Computed values

1. C<sub>14</sub>H<sub>14</sub>MnN<sub>4</sub>O<sub>4</sub> (Iba2): r²SCAN+rVV10 occupation n_3d per Mn atom 5.2, occupied Mn 3d band center relative to the valence band maximum -1.87 eV, occupation n_2p per C atom 2.5, occupied C 2p band center relative to the valence band maximum -5.98 eV, occupation n_2p per O atom 4.7, occupied O 2p band center relative to the valence band maximum -4.96 eV
2. Sr2Pd4PtGe3 (P-4m2): r2SCAN occupation n_4d per Pd atom 9.3, Pd 4d-band center vs. E<sub>F</sub> (occupied states) -3.44 eV, occupation n_5d per Pt atom 9.2, Pt 5d-band center vs. E<sub>F</sub> (occupied states) -2.63 eV, occupation n_4s per Ge atom 1.6, Ge 4s-band center vs. E<sub>F</sub> (occupied states) -8.81 eV
3. Ba<sub>3</sub>SrBi<sub>2</sub>S (Immm): r²SCAN+rVV10 occupation n_3p per S atom 5.5, occupied S 3p band center relative to the valence band maximum -3.43 eV
4. Hg3MnO2F6 (P-3m1): r²SCAN+U+rVV10 occupation n_5d per Hg atom 9.8, occupied Hg 5d band center relative to the valence band maximum -4.39 eV, occupation n_3d per Mn atom 4.6, occupied Mn 3d band center relative to the valence band maximum -4.20 eV, occupation n_2p per O atom 5.1, occupied O 2p band center relative to the valence band maximum -2.50 eV
5. C<sub>4</sub>H<sub>12</sub>N<sub>2</sub>NiO<sub>6</sub>S<sub>2</sub> (P2<sub>1</sub>/c): r²SCAN+rVV10 occupation n_2p per C atom 3.1, occupied C 2p band center relative to the valence band maximum -5.63 eV, occupation n_2p per O atom 4.9, occupied O 2p band center relative to the valence band maximum -4.00 eV, occupation n_3p per S atom 1.4, occupied S 3p band center relative to the valence band maximum -7.29 eV
6. K2B10O14(OH)4·H2O (P-1): r2SCAN occupation n_2p per O atom 4.9, occupied O 2p band center relative to the valence band maximum -2.87 eV
7. LuCu<sub>2</sub>Si<sub>2</sub> (I4/mmm): r2SCAN occupation n_5d per Lu atom 2.4, Lu 5d-band center vs. E<sub>F</sub> (occupied states) -3.38 eV, occupation n_4f per Lu atom 14, Lu 4f-band center vs. E<sub>F</sub> (occupied states) -5.12 eV, occupation n_3d per Cu atom 9.7, Cu 3d-band center vs. E<sub>F</sub> (occupied states) -4.05 eV
8. Ti2Au8Zn (C2/m): r2SCAN occupation n_3d per Ti atom 2.9, Ti 3d-band center vs. E<sub>F</sub> (occupied states) -2.42 eV, occupation n_5d per Au atom 9.7, Au 5d-band center vs. E<sub>F</sub> (occupied states) -4.95 eV, occupation n_3d per Zn atom 10, Zn 3d-band center vs. E<sub>F</sub> (occupied states) -7.72 eV
9. CuAgAuGa (F-43m): r2SCAN occupation n_3d per Cu atom 9.8, Cu 3d-band center vs. E<sub>F</sub> (occupied states) -2.69 eV, occupation n_4d per Ag atom 9.8, Ag 4d-band center vs. E<sub>F</sub> (occupied states) -5.47 eV, occupation n_5d per Au atom 9.6, Au 5d-band center vs. E<sub>F</sub> (occupied states) -5.29 eV
10. La3Pd2Si2N3 (I4/mmm): r2SCAN occupation n_3p per Si atom 2.3, Si 3p-band center vs. E<sub>F</sub> (occupied states) -4.23 eV, occupation n_2p per N atom 4.0, N 2p-band center vs. E<sub>F</sub> (occupied states) -3.37 eV
11. K<sub>2</sub>YNpTe<sub>4</sub> (P2/m): r²SCAN+rVV10 occupation n_5s per Te atom 1.7, occupied Te 5s band center relative to the valence band maximum -10.48 eV, occupation n_5p per Te atom 4.8, occupied Te 5p band center relative to the valence band maximum -2.08 eV
12. HfTeS<sub>4</sub> (C2/m): r²SCAN+rVV10 occupation n_5d per Hf atom 2.6, occupation n_5s per Te atom 2.0, occupied Te 5s band center relative to the valence band maximum -11.54 eV, occupation n_5p per Te atom 2.9, occupation n_3p per S atom 4.6, occupied S 3p band center relative to the valence band maximum -2.97 eV
13. Sc3Ir2Ga4 (C2/m): r2SCAN occupation n_4p per Ga atom 2.4, Ga 4p-band center vs. E<sub>F</sub> (occupied states) -3.06 eV
14. Sr<sub>12</sub>Pd<sub>6</sub>Bi (Im-3): r2SCAN occupation n_4d per Pd atom 9.7, Pd 4d-band center vs. E<sub>F</sub> (occupied states) -2.77 eV, occupation n_6s per Bi atom 1.9, Bi 6s-band center vs. E<sub>F</sub> (occupied states) -10.57 eV, occupation n_6p per Bi atom 4.9, Bi 6p-band center vs. E<sub>F</sub> (occupied states) -2.06 eV
15. CsYCdTe<sub>3</sub> (Cmcm): r²SCAN+rVV10 occupation n_5p per Cs atom 6.0, occupied Cs 5p band center relative to the valence band maximum -8.51 eV, occupation n_4d per Y atom 1.9, occupation n_4d per Cd atom 10, occupied Cd 4d band center relative to the valence band maximum -8.52 eV, occupation n_5s per Te atom 1.8
16. Zn2InGa6 (P4/mmm): r2SCAN occupation n_3d per Zn atom 9.9, Zn 3d-band center vs. E<sub>F</sub> (occupied states) -7.77 eV, occupation n_5s per In atom 1.6, In 5s-band center vs. E<sub>F</sub> (occupied states) -4.52 eV, occupation n_5p per In atom 2.0, In 5p-band center vs. E<sub>F</sub> (occupied states) -3.50 eV
17. Ta<sub>3</sub>W (Cmcm): r2SCAN occupation n_5d per Ta atom 4.0, Ta 5d-band center vs. E<sub>F</sub> (occupied states) -1.92 eV, occupation n_5d per W atom 5.0, W 5d-band center vs. E<sub>F</sub> (occupied states) -1.98 eV
18. CsCdPbAs2 (C2/m): r²SCAN+rVV10 occupation n_5p per Cs atom 5.9, occupied Cs 5p band center relative to the valence band maximum -9.60 eV, occupation n_4d per Cd atom 10, occupied Cd 4d band center relative to the valence band maximum -8.76 eV, occupation n_6s per Pb atom 1.8, occupied Pb 6s band center relative to the valence band maximum -8.26 eV
19. YMgPt2Ga2 (P-3m1): r2SCAN occupation n_4d per Y atom 2.0, Y 4d-band center vs. E<sub>F</sub> (occupied states) -2.77 eV, occupation n_5d per Pt atom 9.1, Pt 5d-band center vs. E<sub>F</sub> (occupied states) -3.63 eV, occupation n_4s per Ga atom 1.3, Ga 4s-band center vs. E<sub>F</sub> (occupied states) -6.99 eV
20. La<sub>2</sub>SbO (P4/nmm): r²SCAN+rVV10 occupation n_5p per Sb atom 3.8, Sb 5p-band center vs. E<sub>F</sub> (occupied states) -2.61 eV, occupation n_2p per O atom 4.7, O 2p-band center vs. E<sub>F</sub> (occupied states) -5.50 eV
21. YPd<sub>4</sub>Ge<sub>12</sub> (Im-3): r2SCAN occupation n_4p per Ge atom 2.6, Ge 4p-band center vs. E<sub>F</sub> (occupied states) -3.18 eV
22. C18H20Cu2I2N2O4S2 (P-1): r²SCAN+rVV10 occupation n_2p per C atom 2.6, occupied C 2p band center relative to the valence band maximum -6.60 eV, occupation n_2p per O atom 4.6, occupied O 2p band center relative to the valence band maximum -5.18 eV, occupation n_3p per S atom 3.9, occupied S 3p band center relative to the valence band maximum -4.15 eV
23. Ca<sub>2</sub>AuZn<sub>2</sub>As<sub>3</sub> (P6<sub>3</sub>/mmc): r2SCAN occupation n_5d per Au atom 9.5, Au 5d-band center vs. E<sub>F</sub> (occupied states) -5.73 eV, occupation n_3d per Zn atom 10, Zn 3d-band center vs. E<sub>F</sub> (occupied states) -8.16 eV, occupation n_4s per As atom 1.8, As 4s-band center vs. E<sub>F</sub> (occupied states) -11.82 eV
24. Sc<sub>6</sub>Pt<sub>5</sub>Al (P2/m): r2SCAN occupation n_3d per Sc atom 1.8, Sc 3d-band center vs. E<sub>F</sub> (occupied states) -2.73 eV, occupation n_5d per Pt atom 9.0, Pt 5d-band center vs. E<sub>F</sub> (occupied states) -3.76 eV, occupation n_3p per Al atom 2.6, Al 3p-band center vs. E<sub>F</sub> (occupied states) -2.76 eV